Computed values

compound, symmetry, method, optical dielectric constant calculated with r2SCAN
Mg2InPN4, "Pmn21, orthorhombic", r2SCAN, 4.69
Mg4Te3Se, "I-42m, tetragonal", r2SCAN, 4.83
MgHg4Te5, I-4, r2SCAN, 11.60
pyrochlore neodymium tin oxide, -, r2SCAN, 4.16
orthorhombic Y2Mo3O12, Pbcn, r2SCAN, 2.78
MgHgCd2Te4, I-42m, r2SCAN, 7.55
ZnBeO2, "Pna21, orthorhombic", r2SCAN, 3.53
Ba2CuScO4, P4/mmm, r2SCAN, 4.45
3R beta-CuSCN, R3m, r2SCAN, 4.60
AgGaTeSe, "I212121, orthorhombic", r2SCAN, 8.84
SrLaAgS3, "Pnma, orthorhombic", r2SCAN, 6.27
spinel magnesium gallium oxide, "Fd-3m, cubic", r2SCAN, 3.43